Computed values

According to rev-vdW-DF2, the band of the O-H stretch of hydrogen-bonded OH bonded to Si (the higher in wavenumber of 2 such; one mode per cell) at the reacting site before the step O-H* + SiMe2(NMe2)2 → O-SiMe(NMe2)2* + CH4 on amorphous SiO2 with 4.1 OH per nm² (1.5 nm² cell) (remark: not checked against measurements; one small patch, and a learned potential made the glass) has an infrared intensity (per cell, field normal to the surface) of 11 km/mol.
According to rev-vdW-DF2, the band of the umbrella of SiH3 bonded to Si (one mode per cell) at the reacting site after the step SiH4(g) → SiH3* + H* (at two neighbouring top atoms (bare Si and bare Si)) on otherwise H-terminated Si(111) (cell covering 1.2 square nanometres) (remark: not checked against measurements; the product may have lower forms) has an infrared intensity (per cell, field normal to the surface) of 110 km/mol.
According to r2SCAN+rVV10, the band of the antisymmetric Mo-O stretch of O bonded to two Al and Mo (mixed with the bend of OH bonded to two Al; skeletal bend at Al bonded to six O; one mode per cell) at the reacting site after the step O-H* + O-MoF5* → (O)2MoF4* + HF (earlier: MoF6 binds at O-H and loses F as HF) on surface-hydroxylated α-Al₂O₃(0001) with bridge-bonded OH at an areal density of 15.3 nm⁻² (cell covering 1.4 square nanometres) (remark: not checked against measurements; the product may have lower forms; less sure, as it couples to atoms that were held) has an infrared intensity (per cell, field normal to the surface) of 21 km/mol.
According to PBEsol, the band of the umbrella of CH3 bonded to Si (2 modes per cell) at the reacting site after the step O-H* + SiMe2(NMe2)2 → O-SiMe2(NMe2)* + HNMe2 on hydroxylated monoclinic HfO2(-111), with 2.3 terminal OH and 2.3 bridging OH per nm² (1.3 nm² cell) (remark: not checked against measurements; the product may have lower forms; rough, from few k-points) has an infrared intensity (per cell, summed over both in-plane directions) of 65 km/mol.
According to PBEsol, the band of the symmetric Si-C stretch of CH3 bonded to Si (mixed with the rock of CH3 bonded to Si; 2 modes per cell) at the reacting site after the step N-H* + SiMe3(NMe2) → N-SiMe2(NMe2)* + CH4 on β-Si₃N₄(0001) with surface densities of 6.0 nm⁻² for NH₂ and 6.0 nm⁻² for NH (cell covering 1.5 square nanometres) (remark: not checked against measurements; the product may have lower forms) has an infrared intensity (per cell, field normal to the surface) of 2.5 km/mol.
At the PBEsol level, the band of the N-N stretch of NH bonded to Al and N (mixed with the skeletal bend at Al bonded to four N; one mode per cell) at the reacting site after the step N2H4(g) → N2H3* + H* (at two bonded surface atoms (bare Al and bare N)) on clean AlN(10-10) (cell covering 1.2 square nanometres) (remark: not checked against measurements; the product may have lower forms; rough, from few k-points) shows an infrared intensity (per cell, summed over both in-plane directions) of 6.5 km/mol.
At the PBEsol level, the band of the bend of GeH bonded to Ge and two Si (4 modes per cell) on Si0.5Ge0.5(100), with OH on each dimer's Si and H on its Ge, on alternate sides of the row (cell covering 1.2 square nanometres) (remark: not checked against measurements; one random arrangement of the alloy; rough, from few k-points) shows an infrared intensity (per cell, summed over both in-plane directions) of 1000 km/mol.
At the rev-vdW-DF2 level, the band of the rock of CH3 bonded to Si (mixed with the antisymmetric Si-C stretch of CH3 bonded to Si; the 2nd highest in wavenumber of 3 such; 2 modes per cell) at the reacting site after the step O-H* + SiMe3(NMe2) → O-SiMe3* + HNMe2 on hydroxylated monoclinic ZrO2(-111), with 4.5 bridging OH per nm² (1.3 nm² cell) (remark: not checked against measurements; the product may have lower forms) shows an infrared intensity (per cell, field normal to the surface) of 0.0 km/mol.
At the PBEsol level, the band of the bend of CH bonded to two C and Ru (mixed with the skeletal bend at CH bonded to two C and Ru; the 5th highest in wavenumber of 7 such; one mode per cell) at the reacting site after the step aniline → NHPh* + H* (aniline dissociates at a bond to H) on bare Ru(0001) (1.0 nm² cell) (remark: not checked against measurements; the product may have lower forms) shows an infrared intensity (per cell, field normal to the surface) of 0.1 km/mol.
According to r2SCAN+rVV10, the band of the skeletal bend at CH bonded to two C (mixed with the skeletal bend at C bonded to two C and N; the 3rd highest in wavenumber of 5 such; one mode per cell) at the reacting site after the step aniline → NHPh* + H* (aniline dissociates at a bond to H) on clean Cu(111) surface (cell covering 0.9 square nanometres) (remark: not checked against measurements; the product may have lower forms) has an infrared intensity (per cell, field normal to the surface) of 1.1 km/mol.
According to PBEsol, the band of the rock of SH2 bonded to Zn (mixed with the wag of SH2 bonded to Zn; the higher in wavenumber of 2 such; one mode per cell) on zinc-blende ZnS(110) with 1 ML of H₂S (one per surface Zn), one-third dissociated into SH and H (cell covering 1.2 square nanometres) (remark: not checked against measurements) has an infrared intensity (per cell, field normal to the surface) of 0.1 km/mol.
According to PBEsol, the band of the Ga-O stretch of OH bonded to Ga (mixed with the bend of OH bonded to two Zn; the lower in wavenumber of 2 such; one mode per cell) on amorphous InGaZnO4 with 6.9 OH per nm² (1.2 nm² cell) (remark: not checked against measurements; one small patch, and a learned potential made the glass) has an infrared intensity (per cell, field normal to the surface) of 0.5 km/mol.